Simulation summary

[r2SCAN] AgNiCl3 (R3c, No. 161): shear modulus G = 22 GPa, modulus of elasticity = 58 GPa
[r2SCAN] LiNi2As2 (I4/mmm, No. 139): shear modulus G = 22 GPa, modulus of elasticity = 60 GPa
[r²SCAN+rVV10] Na5Mg2Mn5O14 (Cmcm, No. 63): shear modulus G = 56 GPa, modulus of elasticity = 142 GPa
[r²SCAN+rVV10] HgIBr (P212121): shear modulus G = 5 GPa, modulus of elasticity = 14 GPa
[r²SCAN+U+rVV10] K2MnCl6 (Fm-3m): shear modulus G = 12 GPa, modulus of elasticity = 30 GPa
[r²SCAN+rVV10] Hg2CdZnTe4 (I-42m, No. 121): shear modulus G = 16 GPa, modulus of elasticity = 42 GPa
[r2SCAN] LuSbO4 (P2/c, No. 13): shear modulus G = 70 GPa, modulus of elasticity = 179 GPa
[r2SCAN] LiY2Ir3 (P63/mmc): shear modulus G = 32.8 GPa, modulus of elasticity = 91.6 GPa